First-principles data

formula  symmetry  functional  result
Ba-Rh-Pd-In compound Ba₂RhPdIn₄  No. 38  r2SCAN  plasma energy ħω_p 3.71 eV; RMS Fermi velocity 5.57 ×10⁵ m/s; ρ_0 × λ 21.0 ×10⁻¹⁶ Ω m²; smallest principal plasma frequency 3.63 eV; largest principal plasma frequency 3.84 eV; resistivity scaling figure of merit ρλ for the best axis 19.4 ×10⁻¹⁶ Ω m²
strontium chromium fluoride (Sr₂CrF₆)  No. 136  r2SCAN+U  avg. Bader charge (Sr) 1.72 e; avg. Bader charge (Cr) 1.62 e; avg. Bader charge (F) -0.84 e
Ba-Rh-Zn compound BaRhZn₂  No. 166  r2SCAN  ε_2^inter(0.5 eV) 43; ε_2^inter(0.75 eV) 30; ε_2^inter(1 eV) 22; ε_2^inter(1.25 eV) 24; ε_2^inter(1.5 eV) 19; ε_2^inter(2 eV) 14
Zr-Ir-Pd-Al compound Zr₃Ir₂PdAl₃  No. 189  r2SCAN  V_zz at the Zr nucleus 6.87 ×10²¹ V/m²; Zr quadrupolar asymmetry parameter η_Q 0.27; Zr quadrupolar coupling constant C_Q (absolute value) 29.3 MHz; position of the highest-frequency peak in the zirconium NQR spectrum 8.65 MHz; V_zz at the Pd nucleus 7.88 ×10²¹ V/m²; Pd quadrupolar asymmetry parameter η_Q 0.00
NaSb2  C2/m  r2SCAN+rVV10  effective hole mass 23° away from the [101] direction 0.11 m₀; b-axis hole mass m_h,b 0.47 m₀; effective hole mass 15° away from the [10−1] direction 0.92 m₀
sodium chromium vanadium sulfide (Na₃CrV₂S₆)  No. 12  r2SCAN  b-axis hole mass m_h,b 1.2 m₀; effective mass of holes at 5° to the a-axis 1.5 m₀; valence-band hole effective mass at an angle of 5° to the reciprocal axis c* 2.5 m₀
Zr3Ni2AuAl3  P-62m  r2SCAN  mean atomic volume 16.8 Å3/atom
AcNbON2  P4mm  r2SCAN  mean atomic volume 14.0 Å3/atom